First-principles data

LAK on r2SCAN geometries predicts that CdTe (space group F-43m) doped with 2.3×10²⁰ cm⁻³ Sb occupying 1.56% of the Te sublattice (periodically arranged neutral impurities, cell dimensions from r2SCAN+rVV10 for the undoped crystal, no spin-orbit interaction) (remark: not checked against measurements; its carriers are neither clearly free nor bound; the valence band edge is ill-defined) has a Sb p level centre in the valence band, measured from the valence-band maximum of -0.15 eV, a bottom of the Sb p level in the valence band (above the valence band edge) of -0.21 eV, a maximum energy of the Sb p level in the valence band, relative to the valence band maximum of -0.07 eV, a Sb p-level occupancy in the valence band of 100 % and a share on Sb of the Sb p level in the valence band of 29 %.